DFT results

1. 6R-CaGe<sub>2</sub>, (11-20) slab, 8.0 Å thin film: LAK (remark: doubtful: it includes the strain energy of another functional's geometry) γ<sub>surf</sub> 0.8 J m-2
2. zinc-blende ZnSe, (110) slab, 4.0 Å thin film: HSE06@PBE calculated minimum vertical band gap 3.413 eV; vs measured: bulk ZnSe (sphalerite, F-43m): band gap 2.58 eV (at Γ)